Computed values

zinc-blende boron monophosphide [No. 216]
functional: PET-OMAD-S (machine-learned potential)
Vickers hardness (empirical model): 20.18 GPa
polycrystalline longitudinal elastic wave velocity vl: 10.60 km/s
isotropic aggregate VS: 6.666 km/s
Debye characteristic temperature from elastic data: 966.9 K
observed: microindentation hardness = 37 GPa (sphalerite (L.T.)), Debye temperature = 985 K

elemental silicon (Si)
functional: GFN1-xTB (tight binding)
Vickers hardness (empirical model): 7.099 GPa
polycrystalline longitudinal elastic wave velocity vl: 8.316 km/s
isotropic aggregate VS: 4.707 km/s
Debye characteristic temperature from elastic data: 556.4 K
observed: Knoop hardness = 1150 kgf/mm² (diamond, 300 K), longitudinal speed of sound = 9.2 km/s, transverse speed of sound = 5845 m/s (diamond, 298 K), Debye temperature = 630 K (approximate, rounded value)

indium(III) antimonide (InSb)
functional: PBEsol+D3(BJ)
Vickers hardness (empirical model): 3.068 GPa
polycrystalline longitudinal elastic wave velocity vl: 3.566 km/s
isotropic aggregate VS: 1.860 km/s
Debye characteristic temperature from elastic data: 192.3 K
observed: Knoop hardness = 223 kgf/mm² (zincblende, 300 K), longitudinal speed of sound = 3.7 km/s, transverse speed of sound = 1.91 km/s (293 K), Debye temperature = 203 K (referred to 0 K)

zinc-blende Sn₀.₅Ge₀.₅
functional: PBE
Vickers hardness (empirical model): 4.375 GPa
polycrystalline longitudinal elastic wave velocity vl: 3.992 km/s
isotropic aggregate VS: 2.336 km/s
Debye characteristic temperature from elastic data: 248.4 K